Calculated properties

| Formula | Space group | Functional | Im ε_inter at ħω = 0.5 eV | Im ε_inter at ħω = 0.75 eV | Im ε_inter at ħω = 1 eV | Im ε_inter at ħω = 1.25 eV | Im ε_inter at ħω = 1.5 eV | Im ε_inter at ħω = 2 eV |
|---|---|---|---|---|---|---|---|---|
| SrCa2Pd6Pt3 | R-3m | DFT-r2SCAN | 62 | 55 | 50 | 36 | 25 | 20 |